Within r²SCAN, PbSn (space group No. 53) is found to have a DOS near E_F (about ±0.2 eV) of 0.174 states/eV per atom.